Mn substituting for Co at the coincidence interface of Si-terminated CoSi2(111) with Ta-terminated WC-type TaN(0001), most stable site, one solute atom per 0.86 nm², matched at 7:12 surface cells, rotated by 10.9°, TaN strained by -2.2% and -2.2% by r²SCAN (remark: an idealized interface, with no sites tried inside the TaN) => nearest Si neighbor distance of the Mn solute 2.32 Å, nearest Ta neighbor distance of the Mn solute 2.77 Å, q_Bader of the Mn solute 0.09 e, m_Hirshfeld of the Mn solute 2.18 Bohr magnetons, atomic volume of the Mn solute (Voronoi) 13.5 Å3